Computed values

DFT-r2SCAN gives orthorhombic NiTmGe2 (Cmcm) an imaginary dielectric function ε2 (interband only) at 0.5 eV of 43, an imaginary dielectric function ε2 (interband only) at 0.75 eV of 39, an imaginary dielectric function ε2 (interband only) at 1 eV of 27, an imaginary dielectric function ε2 (interband only) at 1.25 eV of 21, an imaginary dielectric function ε2 (interband only) at 1.5 eV of 18 and an imaginary dielectric function ε2 (interband only) at 2 eV of 16. DFT-r2SCAN predicts that monoclinic RhNi2Ti3 (P2/m) has an imaginary dielectric function ε2 (interband only) at 0.5 eV of 80, an imaginary dielectric function ε2 (interband only) at 0.75 eV of 53, an imaginary dielectric function ε2 (interband only) at 1 eV of 37, an imaginary dielectric function ε2 (interband only) at 1.25 eV of 31, an imaginary dielectric function ε2 (interband only) at 1.5 eV of 24 and an imaginary dielectric function ε2 (interband only) at 2 eV of 17. r2SCAN+rVV10 gives cubic ScCuCs2Cl6 (Fm-3m) a ⟨V_Bader⟩(Cs) of 33.6 Å³, a ⟨V_Bader⟩(Cu) of 12.4 Å³, a ⟨V_Bader⟩(Sc) of 9.7 Å³ and a ⟨V_Bader⟩(Cl) of 27.9 Å³. r2SCAN+rVV10 predicts that hexagonal PdLaSb (P63/mmc) has a 5s orbital population per Sb atom (occupied states) of 1.5, an occupied Sb 5s band centre relative to EF of -10.14 eV, a 5p orbital population per Sb atom (occupied states) of 3.7 and an occupied Sb 5p band centre relative to EF of -3.20 eV. DFT-r2SCAN predicts that Sc6BiAs3P2 (C2/m) has an electronic density of states at the Fermi level N(EF) of 0.14 per eV per atom. DFT-r2SCAN gives LaNi3Pd2 (P6/mmm) a net magnetic moment μ of 0.3 μB per atom. DFT-r2SCAN predicts that cubic IrV2Ti (F-43m) has a Re εr at 633 nm wavelength of 0.74 and an Im(ε) at 633 nm of 35. DFT-r2SCAN gives monoclinic Ta2Hg2F11 (C2/c) an energy offset between the first and second valence bands of 1.21 eV. DFT-r2SCAN predicts that monoclinic SnZnP4O12 (C2/c) has a ⟨V_Bader⟩(Zn) of 9.0 Å³, a ⟨V_Bader⟩(Sn) of 18.0 Å³, a ⟨V_Bader⟩(P) of 3.0 Å³ and a ⟨V_Bader⟩(O) of 16.5 Å³. DFT-r2SCAN gives Ba4NiZn3 (Pmm2) a ⟨V_Bader⟩(Ba) of 37.2 Å³, a ⟨V_Bader⟩(Ni) of 32.6 Å³ and a ⟨V_Bader⟩(Zn) of 34.1 Å³. DFT-r2SCAN predicts that V7Ga3H2 (Cmmm) has a NN V–H separation of 1.84 Å and a NN V–Ga separation of 2.64 Å. DFT-r2SCAN predicts that orthorhombic Mo7Ta (Cmmm) has a L* (CIELAB colour) of 81, an a* of 0.00, a yellowness (b*) of -1 and a CIE 1976 a,b chroma of 1.